Calculated properties

We ran r2SCAN+rVV10 on W(CO)6 adsorbed on fluorinated rutile TiO2(110), with 5.2 terminal F and 5.2 bridging F per nm² (coverage 0.87 per nm², intact) (remark: not checked against measurements; the gap nearly closes, so it's sensitive to the cell and method; depends on the slab's thickness; the surface is metastable, as it has a lower form) and found that its adsorption energy (negative if bound) is -0.50 eV. We ran LAK on r2SCAN geometries on bulk SiGe (F-43m) in which 1.56% of the silicon sites are occupied by lead (impurity density 3.7×10²⁰ cm⁻³) (ordered alloy, neutral dopants in a periodic supercell, undoped r2SCAN lattice parameters, without SOC) (remark: not checked against measurements) and found that its band velocity relative to the undoped band's (corrected for the array's band folding, conduction band, at the level that one electron per dopant would reach) is 1, its spectral weight kept by the unfolded band (conduction band, at the level that one electron per dopant would reach) is 97 %, its share of the band on Pb (conduction band, at the level that one electron per dopant would reach) is 1.0 % and its share of the band on the replaced atom before doping (conduction band, at the level that one electron per dopant would reach) is 0.7 %. When migration of the Sb interstitial in tetragonal Ta₄N₅ in I4/m is calculated with optB86b-vdW on r2SCAN geometries (remark: not checked against measurements; a lower, disordered structure isn't counted), the energy of the true interstitial above the lowest form, where it takes a host atom's site is 0.82 eV. When an N atom (bonded to 6 Ti at 2.02 to 2.15 Å; 3.0 Å from the defect's centre; 2.1 Å into the electrode from the electrode's outer plane) at C on N's site (in the electrode's outer plane) in a stack of TiN(001)/monoclinic HfO₂(010)/TiN(001) capacitor is calculated with LAK ΔSCF on r2SCAN geometries (remark: atoms' shifts narrowly missed their lab check; one small model of the interface; the stack has a lower, rebuilt form), the core-level N 1s binding-energy shift (relative to the same atom without the defect) is -0.07 eV. When gaseous Ru(CO)2(tBu-dad) (name: dicarbonyl(1,4-di-tert-butyl-1,4-diazabutadiene)ruthenium) is calculated with G0W0@ωB97X-D3(BJ)//ωB97X-D3(BJ) (remark: not checked against measurements; a ground state's spin is unsure), the binding energy of occupied level 25 (counted from the highest, with levels of like energy grouped) is 16.0 eV, the binding energy of occupied level 26 (counted from the highest, with levels of like energy grouped) is 16.8 eV, the binding energy of occupied level 27 (counted from the highest, with levels of like energy grouped) is 16.9 eV, the binding energy of occupied level 28 (counted from the highest, with levels of like energy grouped) is 18.3 eV, the binding energy of occupied level 29 (counted from the highest, with levels of like energy grouped) is 18.4 eV and the binding energy of occupied level 30 (counted from the highest, with levels of like energy grouped) is 18.6 eV. When the reaction Zr(OCH3)3* + F* + CH3OH(g) → Zr(OCH3)4* + HF(g) at a top Zr atom (originally bonded to 6 F) on (-111) face of β-ZrF₄ (A = 1.80 nm² per surface cell) is calculated with rev-vdW-DF2//r2SCAN+rVV10 (remark: not checked against measurements; a state may be metastable), the reaction energy of the ligand's uptake is 0.44 eV. We ran r²SCAN on a Zn atom (bonded to 4 O; 3.75 Å from the defect) at an O vacancy (charge 0; the missing O was bonded to 1 In, 1 Ga and 1 Zn; nearest metals Ga at 1.5 Å, In at 1.8 Å, Zn at 2.5 Å, Ga at 3.3 Å and Ga at 3.5 Å) in amorphous In-Ga-Zn-O (In:Ga:Zn = 1:4:1) (remark: not checked against measurements; a learned potential made the glass; with the core hole its sign may differ) and found that its initial-state Zn 1s binding-energy shift (relative to its element's mean in the defect-free film) is -0.25 eV and its initial-state Zn 1s binding-energy shift (relative to the same atom without the defect) is 0.06 eV. We ran transition-state theory with Eckart tunneling on r2SCAN-D4//ωB97X-D3(BJ) on the gas-phase proton-transfer reaction Al(CH₃)₂Cl + PH₃ → Al(CH₃)(PH₂)Cl + CH₄ (remark: the same calculation in ωB97M-V missed its lab check on rates) and found that its log10 of the rate constant in cm³ molecule⁻¹ s⁻¹ (100 °C, high-pressure limit) is -23.3, its log10 of the rate constant in cm³ molecule⁻¹ s⁻¹ (200 °C, high-pressure limit) is -21.3, its log10 of the rate constant in cm³ molecule⁻¹ s⁻¹ (300 °C, high-pressure limit) is -19.9 and its log10 of the rate constant in cm³ molecule⁻¹ s⁻¹ (400 °C, high-pressure limit) is -18.8. When an ordered alloy with Nb on 1 of 16 Ru sites in Ru in P6₃/mmc (cell formula Ru₁₅Nb, SG P-6m2, charge 0, tensile axis [0001], other σ_ij = 0) is calculated with RPBE (remark: not checked against measurements; earlier instabilities weren't tested; the pure host has one before its peak), the ideal tensile strength (first peak of the true stress) is 35.0 GPa, the engineering tensile strain at the peak stress is 11.2 % and the change in the ideal tensile strength from the pure host's is -12.0 %. We ran LAK with a full core hole on r2SCAN geometries on an O atom (neighbours Ga at 1.83 Å (which has 4 O), In at 2.11 Å (5 O), Zn at 2.18 Å (4 O), In at 2.33 Å (6 O); 1.65 Å from the defect) at an O vacancy (charge +2; the missing O was bonded to 1 In, 2 Ga and 1 Zn; nearest metals Zn at 2.2 Å, Ga at 2.3 Å, Ga at 2.4 Å, In at 2.5 Å and Zn at 3.4 Å) in amorphous In-Ga-Zn-O (In:Ga:Zn = 3:1:2) (remark: such values missed their lab check; a learned potential made the glass) and found that its shift of the onset of the O K-edge absorption (relative to the same atom without the defect) is 0.25 eV and its shift of the centroid of the O K-edge absorption (relative to the same atom without the defect) is -0.23 eV. We ran TASK on Hf on Al's site near the interface of amorphous HfO2 on amorphous Al2O3 (1.1 Å into the amorphous Al2O3 from interface 1, at a site bonded to 5 O) (remark: one site in one model; not converged with the cell's size; the same calculation in HSE06 missed its lab check) and found that its transition level above valence band of amorphous HfO2 (+1/-1) is 4.47 eV. We ran GGA-PBEsol on B1-phase AlN with Be occupying 8.33% and Sn occupying 8.33% of cation sites (fully relaxed, single Al₄₀Be₄Sn₄N₄₈ SQS) (remark: not checked against measurements) and found that its lattice constant a is 4.094 Å. We ran r2SCAN on HSE06 geometries on Ca on Hf's site next to Ta on Hf's site in monoclinic HfO2 in P21/c (charge 0, spin 1/2, about C1 symmetry, nucleus: O with 2 Hf at 2.04 to 2.11 Å, 1 O at 2.12 Å and 1 Ca at 2.35 Å, with the most spin) (remark: this charge is never the stable one) and found that its quadrupole coupling eQVzz/h of ¹⁷O is -9.45 MHz and its net spin on the atom (in its Voronoi cell) is 0.565 electrons. We ran HSE on nitrogen vacancy near the Al₂SiO₅/GaN(0001) interface (4.1 Å into the GaN from interface 1 (Ga-face (0001) GaN against Al₂SiO₅), site bonded to 4 Ga) (remark: one site in one model; a metastable level; this method missed its lab check) and found that its vertical level above valence band of GaN (charge +3 to +2) is 1.43 eV, its relaxation energy after the vertical transition (charge +3 to +2) is 0.98 eV, its vertical level above valence band of GaN (charge +2 to +3) is -0.45 eV, its relaxation energy after the vertical transition (charge +2 to +3) is 0.90 eV and its mass-weighted displacement ΔQ between the charge states (+3/+2) is 4.0 amu^½ Å. When one He atom in SiOₓ (amorphous, x = 1.5, cell formula Si₄₄O₆₆) (min.-energy site, 1 cell, d(center–nearest atom) = 3.1 Å in pristine glass, min. contact d(He···O) = 3.11 Å) is calculated with r2SCAN+rVV10 (remark: not checked against measurements; the glass is a bond-switching model), the solution energy (from the free gas, negative if bound) is -0.05 eV and the zero-point correction to the solution energy is 0.01 eV. When the gas-phase protolysis HfCl3F + HCl → HfCl4 + HF is calculated with PW6B95-D3(BJ)//ωB97X-D3(BJ) (remark: the same calculation in ωB97M-V missed its lab check on activation energies), the activation enthalpy at 298 K (from separated reactants, singlet path) is 21.8 kJ/mol. We ran HSE on the As–N complex (As_Si–Nᵢ) in 4H-SiC (most stable geometry for each charge state) (remark: the pair may not be bound; not checked against measurements) and found that its transition level above the valence band top at a hydrostatic volume change of -1.5% (+2/+1) is 0.192 eV, its transition level above the valence band top at a hydrostatic volume change of +1.5% (+2/+1) is 0.174 eV, its transition level above the valence band top at -2% biaxial strain in the (001) plane (+2/+1) is 0.187 eV, its transition level above the valence band top at +2% biaxial strain in the (001) plane (+2/+1) is 0.076 eV, its transition level above the valence band top at -1% strain under uniaxial stress along [100] in the most favourable orientation (+2/+1) is 0.105 eV and its transition level above the valence band top at +1% strain under uniaxial stress along [100] in the most favourable orientation (+2/+1) is 0.152 eV. We ran binary-encounter-Bethe (BEB) theory on G0W0 levels//ωB97X-D3(BJ) on gaseous ZnCl(OPh) (name: chloro(phenoxo)zinc) (remark: not checked against measurements) and found that its total electron-impact ionization cross section at 70 eV is 21.0 Å², its total electron-impact ionization cross section at 100 eV is 20.8 Å², its total electron-impact ionization cross section at 200 eV is 17.0 Å², its total electron-impact ionization cross section at 500 eV is 10.4 Å² and its total electron-impact ionization cross section at 1000 eV is 6.49 Å². We ran rev-vdW-DF2 on an ordered monolayer of the alcohol C18H38O (R-OH → RO* + H*, R = octadecyl, H* on a surface anion) on adsorbate-free GaN(10-10) (coverage 3.04 molecules nm⁻², 1 per surface cell) and found that its number of gauche bonds in the tails is 0 per cell, its mean number of bonds to the surface is 1 per molecule and its bond length from the molecule's O to the surface's Ga is 1.85 Å. We ran HSE on a substitutional P impurity at the Si site (P_Si) in zircon (ZrSiO₄) (total magnetization (μB): 1 for q = 0, 0 for q = -1, metastable minimum for q = 0) (remark: one charge is never the lowest (negative U); it has rearranged away from the named sites) and found that its transition level above valence band (0/-1) is 4.58 eV and its transition level below conduction band (0/-1) is 1.88 eV. We ran r2SCAN+rVV10 on the etch step *RuF3 + *F → RuF4(g) (the Ru is an adatom, and takes F from the terrace) on RuAl(110) with 1.0 F per nm² on its terrace (A = 1.00 nm² per surface cell) (remark: r2SCAN+rVV10's magnetism here may be an artefact) and found that its Ru-F distance at the transition state (a bond that the reaction forms) is 2.33 Å, its Al-F distance at the transition state (a bond that the reaction breaks) is 2.66 Å, its Ru-F distance at the transition state (a bond that the reaction breaks) is 4.22 Å and its lower bound on the transition state's imaginary frequency is 142 cm-1. We ran transition-state theory with Eckart tunneling on PW6B95-D3(BJ)//ωB97X-D3(BJ) on the gas-phase abstraction Rh(MeCp)(chd) + F → Rh(cyclo[CH2CHCHCHCHCH])(MeCp) + HF (chd: 1,3-cyclohexadiene) (remark: not checked against measurements; in ωB97M-V at 300 °C it's limited by collisions, so only an upper bound; overstated, as the saddle lies below the reactants) and found that its log10 of the rate constant in cm³ molecule⁻¹ s⁻¹ (100 °C, high-pressure limit) is -9.3, its log10 of the rate constant in cm³ molecule⁻¹ s⁻¹ (200 °C, high-pressure limit) is -9.2, its log10 of the rate constant in cm³ molecule⁻¹ s⁻¹ (300 °C, high-pressure limit) is -9.2 and its log10 of the rate constant in cm³ molecule⁻¹ s⁻¹ (400 °C, high-pressure limit) is -9.2. We ran PBE0-D3(BJ)/SMD//B3LYP-D4 on the aqueous oxidation of the Si-Sb bond of SiH2(OH)-SbH2 (a cluster model of antimony-doped silicon) by H2O2 with HCl (3 explicit H2O added, c(etchant) = 1 mol/L, etchant parts already associated, alternative path other than the lowest, multistep oxidation) (remark: this method missed its lab check; rough, as a constrained structure stands in for a saddle) and found that its Gibbs energy barrier at 25 °C (largest rise from the reactants or any minimum reached first) is 73.7 kJ/mol. We ran PBEsol on rescaled r2SCAN geometries on a free-standing 1.13 nm thick (101) film of tetragonal Al₃Ti in I4/mmm (D0₂₂ structure, 13 atomic layers, Al-terminated on both faces with the cut 0.87 Å above the next Al layer, 300 K, current along [1-1-1]) (remark: not checked against measurements) and found that its ballistic conductance per width is 5.35 G₀/nm, its ballistic conductance per cross-sectional area is 0.366 ×10¹⁵ S/m², its ratio to the bulk's ballistic conductance per area is 0.712 and its ratio to the bulk's conductivity (at the same constant relaxation time) is 0.535.